Q: What does DFT (r2SCAN) give for CdMgS4Zn2 (space group Pc)?
A: The density ρ is 3.79 g/cm3, the decomposition energy (negative if stable) is 14 meV per atom and the atomisation energy per atom is 3.29 eV/atom.

Task: estimate the DFT (r2SCAN) result for Si4Sr3 (space group Immm).
Answer: density ρ 3.50 g/cm3, decomposition energy (negative if stable) 14 meV per atom, atomisation energy per atom 3.92 eV/atom and N(EF) 0.52 per eV per atom

Q: What does rev-vdW-DF2 give for LuOBr (space group P4/nmm)?
A: The density ρ is 7.60 g/cm3 and the decomposition energy (negative if stable) is 21 meV per atom.

Q: What does r²SCAN+U give for Sc3CrO6 (space group R-3)?
A: The density ρ is 4.13 g/cm3.

Q: What does DFT (r2SCAN) give for HfLi2N2 (space group P-3m1)?
A: The density ρ is 7.41 g/cm3, the decomposition energy (negative if stable) is -111 meV per atom and the atomisation energy per atom is 5.18 eV/atom.

Task: estimate the DFT (r2SCAN) result for As4MnSr4 (space group P4_2/nmc).
Answer: density ρ 4.43 g/cm3, decomposition energy (negative if stable) 79 meV per atom, atomisation energy per atom 3.59 eV/atom and N(EF) 0.25 per eV per atom

Task: estimate the DFT (r2SCAN) result for BaO6TeZr (space group P-31c).
Answer: density ρ 5.15 g/cm3, decomposition energy (negative if stable) 12 meV per atom and atomisation energy per atom 5.54 eV/atom

Task: estimate the DFT (r2SCAN) result for Ba2F10Mg3 (space group C2/m).
Answer: density ρ 4.51 g/cm3, decomposition energy (negative if stable) -3 meV per atom and atomisation energy per atom 5.19 eV/atom

Q: What does DFT (r2SCAN) give for CaGe4O9 (space group C2)?
A: The density ρ is 4.65 g/cm3, the decomposition energy (negative if stable) is 27 meV per atom and the atomisation energy per atom is 5.14 eV/atom.
Measurements on CaGe4O9 (hexagonal) find a density of 4.61 g/cm³.

Q: What does DFT (r2SCAN) give for Ho3P2S (space group Immm)?
A: The density ρ is 7.50 g/cm3, the decomposition energy (negative if stable) is -7 meV per atom and the N(EF) is 0.23 per eV per atom.

Q: What does DFT (r2SCAN) give for AlMn2 (space group I4/mmm)?
A: The density ρ is 5.61 g/cm3, the decomposition energy (negative if stable) is 38 meV per atom, the atomisation energy per atom is 3.54 eV/atom and the N(EF) is 0.77 per eV per atom.

Q: What does DFT (r2SCAN) give for AlC3La3 (space group Pmma)?
A: The density ρ is 5.18 g/cm3, the decomposition energy (negative if stable) is -14 meV per atom, the atomisation energy per atom is 5.83 eV/atom and the N(EF) is 0.48 per eV per atom.

Task: estimate the DFT (r2SCAN) result for Ir5Pt4 (space group I4/mmm).
Answer: density ρ 21.86 g/cm3, decomposition energy (negative if stable) 82 meV per atom, atomisation energy per atom 6.40 eV/atom and N(EF) 1.28 per eV per atom

Q: What does DFT (r2SCAN) give for BFe6Si2 (space group P-62m)?
A: The density ρ is 6.94 g/cm3, the decomposition energy (negative if stable) is -21 meV per atom, the atomisation energy per atom is 5.10 eV/atom and the N(EF) is 0.36 per eV per atom.

Q: What does DFT (r2SCAN) give for AgPRbS3 (space group P2_1/c)?
A: The density ρ is 3.31 g/cm3, the decomposition energy (negative if stable) is -21 meV per atom and the atomisation energy per atom is 3.36 eV/atom.

Task: estimate the r²SCAN+U result for olivine FeMgO4Si.
Answer: density ρ 3.81 g/cm3 and decomposition energy (negative if stable) 0 meV per atom